Computed values

formula  space group  system  functional  density of electronic states g(E) within roughly 0.2 eV on either side of the Fermi level [states/eV per atom]
BaSrNi6  #166  under 2 GPa pressure  DFT (r2SCAN)  0.827